First-principles data

Within r2SCAN+U, Sr2FeSiO6 (space group Fm-3m) is found to have a ρ_calc of 5.34 g/cm^3, a formation energy with respect to competing phases of 134 meV atom⁻¹ and a total density of states (TDOS) at E_F of 0.27 per eV per atom.
Within DFT-HSE06, strontium lutetium oxide (SrLu2O4) (space group Cmcm) is found to have a theoretical smallest direct gap of 4.81 eV.